Calculations on a vacant Si site paired with a P atom occupying a Si lattice site in zincblende silicon carbide (3C polytype, charge 0, spin 3/2, about Cs symmetry, nucleus: Si with 4 C at 1.84 to 1.90 Å, 1.84 Å from the atom with the most spin) with DD-PBE0 on HSE06 geometries (remark: the isotropic part lacks core polarization) yield a ²⁹Si a_iso of 9.06 MHz and an axial spin-dipolar term b of the ²⁹Si A-tensor (A∥ = a_iso + 2b) of -0.19 MHz.